TiZn3 (0001) surface in No. 194, 10.7 Å thick
functional: hybrid DFT (HSE06)
density of states within about 0.2 eV of the Fermi level: 0.496 states/eV per atom

Ti3Ru3Ni2Al2 in No. 38
functional: vdW-DF2
density of states within about 0.2 eV of the Fermi level: 0.740 states/eV per atom

TaCu2Al (110) surface in No. 99, 8.0 Å thick
functional: HISS
density of states within about 0.2 eV of the Fermi level: 0.383 states/eV per atom

Cr2Rh3Zn in No. 123
functional: hybrid DFT (HSE06)
density of states within about 0.2 eV of the Fermi level: 0.467 states/eV per atom
spin polarisation near the Fermi level: 45.74 %
largest spin moment on one atom: 3.063 μB

La2PdAgGe2 in No. 187
functional: WC
density of states within about 0.2 eV of the Fermi level: 0.679 states/eV per atom

Ra2YMoO6 in Fm-3m, (110) surface, 11.9 Å film
functional: DFT (r2SCAN)
density of states within about 0.2 eV of the Fermi level: 0.555 states/eV per atom

Hf3N in No. 182
functional: hybrid DFT (HSE06)
density of states within about 0.2 eV of the Fermi level: 0.180 states/eV per atom

Au2In3, (0001) slab, roughly 13 Å in thickness, outermost In sites occupied by Cu
functional: GAM
density of states within about 0.2 eV of the Fermi level: 0.334 states/eV per atom

Ti2MoSb (110) surface in No. 123, 7.2 Å thick
functional: optB88-vdW
density of states within about 0.2 eV of the Fermi level: 0.963 states/eV per atom

Rh2Ga5 (001) surface in No. 15, 10.7 Å thick
functional: HISS
density of states within about 0.2 eV of the Fermi level: 0.223 states/eV per atom

CuSbSe in No. 31
functional: vdW-DF-cx
density of states within about 0.2 eV of the Fermi level: 0.331 states/eV per atom

La5P4As, (001) slab, ~11 Å thick ({110} of the parent cubic lattice), outermost La replaced by Sc
functional: hybrid DFT (HSE06)
density of states within about 0.2 eV of the Fermi level: 0.380 states/eV per atom

BaPdGe3, (100) slab, film thickness ~9 Å
functional: DFT (r2SCAN)
remark: doubtful
density of states within about 0.2 eV of the Fermi level: 0.363 states/eV per atom

TiW (110) surface in No. 67, 7.7 Å thick
functional: LDA (VWN)
density of states within about 0.2 eV of the Fermi level: 1.347 states/eV per atom

Ta4W5 in I4/mmm, (101) surface, 9.1 Å film
functional: DFT (r2SCAN)
density of states within about 0.2 eV of the Fermi level: 0.785 states/eV per atom

Sr2CuSi (11-20) surface in No. 160, 10.4 Å thick
functional: MS-B86bl
density of states within about 0.2 eV of the Fermi level: 0.645 states/eV per atom

Ir5ZnAl4 in No. 123
functional: DFT-PBEsol
density of states within about 0.2 eV of the Fermi level: 0.135 states/eV per atom
shear modulus (Hill average): 132.3 GPa
Young's modulus (Hill average): 336.4 GPa
elastic constant C11: 412.2 GPa
elastic constant C12: 162.5 GPa
elastic constant C13: 164.7 GPa

Mg4ScRh5 in P4/mmm, (110) surface, 4.4 Å film
functional: hybrid DFT (HSE06)
density of states within about 0.2 eV of the Fermi level: 0.457 states/eV per atom

WMo4Si3 (101) surface in No. 140, 4.4 Å thick
functional: MVS
density of states within about 0.2 eV of the Fermi level: 0.721 states/eV per atom

NiPS (110) surface in No. 14, 7.7 Å thick
functional: r2SCAN+rVV10
density of states within about 0.2 eV of the Fermi level: 0.410 states/eV per atom

CaLaCo4As4 in P4/mmm
functional: hybrid DFT (HSE06)
density of states within about 0.2 eV of the Fermi level: 0.363 states/eV per atom
spin polarisation near the Fermi level: -11.06 %
largest spin moment on one atom: 1.130 μB

ZrCuAl (10-10) surface in No. 189, 22.7 Å thick
functional: r2SCAN+D3(BJ)-ATM
density of states within about 0.2 eV of the Fermi level: 0.576 states/eV per atom

Sc4SbBi3 in P2/c, (110) surface, 10.6 Å film
functional: DFT-PBEsol
density of states within about 0.2 eV of the Fermi level: 0.214 states/eV per atom

HfVGa, (100) slab, thickness ≈ 9 Å, indices referred to the ordered cell, In substituted for the outermost Ga
functional: DFT (r2SCAN)
density of states within about 0.2 eV of the Fermi level: 0.967 states/eV per atom

Ba2AuCu (110) surface in No. 225, 8.2 Å thick
functional: v2-sregTM
remark: doubtful
density of states within about 0.2 eV of the Fermi level: 1.046 states/eV per atom

BaSrCuGe in R3m, (11-20) surface, 6.5 Å film
functional: DFT (LDA)
density of states within about 0.2 eV of the Fermi level: 0.661 states/eV per atom

MoPt (101) surface in No. 123, 4.5 Å thick
functional: DFT-PBEsol
remark: doubtful
density of states within about 0.2 eV of the Fermi level: 1.181 states/eV per atom

RuIr2NiAl4 in P4mm, (110) surface, 10.5 Å film
functional: SOGGA
density of states within about 0.2 eV of the Fermi level: 0.425 states/eV per atom

Au3In2Bi2 in C2/m, (110) surface, 12.2 Å film
functional: hybrid DFT (HSE06)
density of states within about 0.2 eV of the Fermi level: 0.341 states/eV per atom

In4SbTe3 (100) surface in No. 139, 12.3 Å thick
functional: DFT-PBEsol
density of states within about 0.2 eV of the Fermi level: 0.371 states/eV per atom

Mn in No. 63
functional: DFT-PBEsol
density of states within about 0.2 eV of the Fermi level: 1.229 states/eV per atom

HfTaMn2 (110) surface in No. 123, 4.3 Å thick
functional: DFT (r2SCAN)
density of states within about 0.2 eV of the Fermi level: 0.956 states/eV per atom
spin polarisation near the Fermi level: -30.32 %
largest spin moment on one atom: 2.655 μB